amorphous In-Zn oxide (In:Zn = 1:2), O atom (bonded to 1 In and 2 Zn; 1.42 Å from the defect) at interstitial H (charge +1; as a hydroxyl; nearest metals Zn at 2.4 Å, Zn at 2.4 Å, Zn at 2.5 Å, Zn at 2.6 Å and In at 2.6 Å) by LAK on r2SCAN geometries (remark: such values missed their lab check; a learned potential made the glass) -> C_Q(¹⁷O) 2.18 MHz
non-crystalline In–Ga–Zn oxide with [In]:[Ga]:[Zn] = 1:3:6, O atom (bonded to 1 Ga and 3 Zn at 1.93 to 2.07 Å), defect-free, quenched sample 7 by r²SCAN (remark: such values missed their lab check; a learned potential made the glass) -> C_Q(¹⁷O) 1.19 MHz, asymmetry parameter η of the electric field gradient tensor 0.14
non-crystalline In–Ga–Zn oxide with [In]:[Ga]:[Zn] = 2:1:3, O atom (bonded to 2 In and 1 Ga; 3.17 Å from the defect) at an O vacancy holding one H (charge -1; as H on metal; the missing O was bonded to 2 In, 1 Ga and 1 Zn; nearest metals In at 1.8 Å, In at 2.2 Å, Ga at 2.4 Å, Zn at 2.8 Å and Zn at 3.4 Å) by r²SCAN (remark: such values missed their lab check; a learned potential made the glass; it may ionize in a larger cell; metals trap two of the electrons, and in HSE06 such forms are almost never as stable as charge +1; includes a lasting rearrangement of the glass) -> C_Q(¹⁷O) 5.11 MHz, asymmetry parameter η of the electric field gradient tensor 0.08
non-crystalline In–Ga–Zn oxide with [In]:[Ga]:[Zn] = 10:1:1, O atom (bonded to 3 In and 1 Zn; 3.30 Å from the defect) at interstitial H (charge +1; as a hydroxyl; nearest metals Zn at 2.5 Å, In at 2.7 Å, In at 2.8 Å, In at 2.8 Å and In at 3.4 Å) by r²SCAN (remark: such values missed their lab check; a learned potential made the glass) -> C_Q(¹⁷O) 2.36 MHz, asymmetry parameter η of the electric field gradient tensor 0.74
amorphous Ga<sub>2</sub>O<sub>3</sub>, O atom (bonded to 3 Ga; 2.45 Å from the defect) (the lower in coupling of 2 such) at interstitial H (charge -1; as a hydroxyl; nearest metals Ga at 2.5 Å, Ga at 2.6 Å, Ga at 3.1 Å, Ga at 3.1 Å and Ga at 3.2 Å) by LAK on r2SCAN geometries (remark: such values missed their lab check; a learned potential made the glass; metals trap two of the electrons; includes a lasting rearrangement of the glass) -> C_Q(¹⁷O) 5.83 MHz
amorphous Ga-Zn oxide (Ga:Zn = 2:1), O atom (bonded to 2 Ga and 1 Zn; 3.45 Å from the defect) at interstitial H (charge +1; as a hydroxyl; nearest metals Ga at 2.3 Å, Ga at 2.4 Å, Ga at 2.6 Å, Zn at 2.6 Å and Zn at 3.0 Å) by HSE06 on r2SCAN geometries (remark: such values missed their lab check; a learned potential made the glass; the sign means little, as η is near 1) -> C_Q(¹⁷O) 5.12 MHz
amorphous In-Ga-Zn oxide (In:Ga:Zn = 5:1:3), O atom (bonded to 2 In and 2 Zn; 2.49 Å from the defect) at interstitial H (charge +1; as a hydroxyl; nearest metals Zn at 2.6 Å, In at 2.6 Å, In at 2.7 Å, In at 2.7 Å and In at 2.8 Å) by r²SCAN (remark: such values missed their lab check; a learned potential made the glass) -> C_Q(¹⁷O) -1.38 MHz, asymmetry parameter η of the electric field gradient tensor 0.83
In-Ga-O in the amorphous phase (In:Ga at. ratio 1:2), O atom (bonded to 1 In and 2 Ga; 3.82 Å from the defect) at interstitial H (charge -1; as a hydroxyl; nearest metals Ga at 2.5 Å, In at 2.7 Å, Ga at 2.8 Å, Ga at 3.0 Å and In at 3.1 Å) by LAK on r2SCAN geometries (remark: such values missed their lab check; a learned potential made the glass; metals trap two of the electrons, and in HSE06 such forms are almost never as stable as charge +1) -> C_Q(¹⁷O) 4.94 MHz
amorphous In-Ga oxide (In:Ga = 3:1), O atom (bonded to 3 In; 2.56 Å from the defect) at interstitial H (charge -1; as H on metal; nearest metals In at 1.8 Å, In at 1.9 Å, In at 3.0 Å, In at 3.1 Å and In at 3.1 Å) by r²SCAN (remark: such values missed their lab check; a learned potential made the glass; usually not the lowest form at this charge) -> C_Q(¹⁷O) 2.83 MHz, asymmetry parameter η of the electric field gradient tensor 0.89
In-Ga-O in the amorphous phase (In:Ga at. ratio 1:1), O atom (bonded to 1 In and 2 Ga; 3.81 Å from the defect) at an O vacancy (charge +2; the missing O was bonded to 3 In and 1 Ga; nearest metals In at 2.0 Å, In at 2.1 Å, Ga at 2.3 Å, In at 2.5 Å and Ga at 3.3 Å) by LAK on r2SCAN geometries (remark: such values missed their lab check; a learned potential made the glass) -> C_Q(¹⁷O) 4.40 MHz
In-Zn-O in the amorphous phase (In:Zn at. ratio 1:5), O atom (bonded to 4 Zn; 3.30 Å from the defect) at an O vacancy holding one H (charge -1; as H on metal; the missing O was bonded to 1 In and 3 Zn; nearest metals Zn at 1.6 Å, Zn at 1.9 Å, In at 2.1 Å, Zn at 2.5 Å and Zn at 3.1 Å) by LAK on r2SCAN geometries (remark: such values missed their lab check; a learned potential made the glass; it may ionize in a larger cell; metals trap two of the electrons, and in HSE06 such forms are almost never as stable as charge +1; the sign means little, as η is near 1) -> C_Q(¹⁷O) 1.92 MHz
non-crystalline In–Ga–Zn oxide with [In]:[Ga]:[Zn] = 1:4:1, O atom (bonded to 3 Ga; 2.74 Å from the defect) at an O vacancy (charge +2; the missing O was bonded to 2 Ga and 2 Zn; nearest metals Ga at 2.0 Å, Zn at 2.4 Å, Ga at 2.8 Å, Zn at 2.9 Å and Zn at 3.3 Å) by r²SCAN (remark: such values missed their lab check; a learned potential made the glass) -> C_Q(¹⁷O) 6.23 MHz, asymmetry parameter η of the electric field gradient tensor 0.44
non-crystalline In–Ga–Zn oxide with [In]:[Ga]:[Zn] = 3:2:1, O atom (bonded to 2 In and 1 Ga; 3.30 Å from the defect) at an O vacancy (charge 0; the missing O was bonded to 2 In and 1 Ga; nearest metals In at 1.7 Å, In at 1.9 Å, Ga at 2.6 Å, Ga at 3.1 Å and Ga at 3.4 Å) by r²SCAN (remark: such values missed their lab check; a learned potential made the glass) -> C_Q(¹⁷O) 4.47 MHz, asymmetry parameter η of the electric field gradient tensor 0.32
non-crystalline In–Ga–Zn oxide with [In]:[Ga]:[Zn] = 4:1:1, O atom (bonded to 3 In and 2 Zn; 2.94 Å from the defect) at interstitial H (charge -1; as H on metal; nearest metals Zn at 1.7 Å, In at 1.9 Å, In at 3.1 Å, Zn at 3.2 Å and In at 3.2 Å) by HSE06 on r2SCAN geometries (remark: such values missed their lab check; a learned potential made the glass; usually not the lowest form at this charge) -> C_Q(¹⁷O) 2.00 MHz
Ga-Zn-O in the amorphous phase (Ga:Zn at. ratio 1:1), O atom (bonded to 1 Ga and 2 Zn at 1.82 to 1.93 Å), defect-free, quenched sample 6 by r²SCAN (remark: such values missed their lab check; a learned potential made the glass) -> C_Q(¹⁷O) 4.95 MHz, asymmetry parameter η of the electric field gradient tensor 0.82
non-crystalline In–Ga–Zn oxide with [In]:[Ga]:[Zn] = 5:1:6, O atom (bonded to 3 In and 1 Zn; 3.81 Å from the defect) at an O vacancy holding one H (charge -1; as H on metal; the missing O was bonded to 2 In and 1 Ga; nearest metals Ga at 1.6 Å, In at 1.7 Å, In at 2.4 Å, Zn at 3.3 Å and Zn at 3.7 Å) by HSE06 on r2SCAN geometries (remark: such values missed their lab check; a learned potential made the glass; it may ionize in a larger cell; metals trap two of the electrons, and in HSE06 such forms are almost never as stable as charge +1) -> C_Q(¹⁷O) 1.99 MHz